DFT results

* Fe (space group Im-3m, #229), (110) cleavage with Cu replacing Fe atoms at the fracture plane, Cu areal density 4.55 nm⁻², i.e. 1 per 4 in-plane primitive cells, uncharged cell, interlayer spacing 1.97 Å at the cut: PBEsol (remark: this method missed its lab check) E_seg per Cu atom (bulk → relaxed cleavage surface, negative values weaken cohesion) -0.69 eV, relative change in relaxed W_sep vs. the pure crystal -8.6 %
* Al (space group Fm-3m, #225), (111) cleavage with Cu replacing Al atoms at the fracture plane, Cu areal density 3.63 nm⁻², i.e. 1 per 4 in-plane primitive cells, uncharged cell, interlayer spacing 2.30 Å at the cut: RPBE on rescaled r²SCAN geometries (remark: the same calculation in r2SCAN missed its lab check) E_seg per Cu atom (bulk → relaxed cleavage surface, negative values weaken cohesion) 0.02 eV, relative change in relaxed W_sep vs. the pure crystal 0.9 %
* Ru (space group P6₃/mmc, #194), (0001) cleavage with Cu replacing Ru atoms at the fracture plane, Cu areal density 3.95 nm⁻², i.e. 1 per 4 in-plane primitive cells, uncharged cell, interlayer spacing 2.13 Å at the cut: r2SCAN (remark: this method missed its lab check) E_seg per Cu atom (bulk → relaxed cleavage surface, negative values weaken cohesion) -0.99 eV, relative change in relaxed W_sep vs. the pure crystal -10.9 %